Simulation summary

We ran PBE0-D3(BJ)/SMD//B3LYP-D4 on the aqueous cleavage of the In-P bond of In(OH)2(H2O)-PH2 (a cluster model of InP) by OH⁻ (2 further explicit waters, etchant at 1 mol/L, hydrolysis) (remark: this method missed its lab check; the change with temperature is unreliable; the metal has fewer neighbors than in many solids, so may react far more easily than its film; the metal may hold too few waters; ωB97M-V's barriers on metals are below measured ones) and found that its log10 of the pseudo-first-order Eyring rate constant per bond in s⁻¹ at 80 °C and 1 mol/L etchant is -3.9.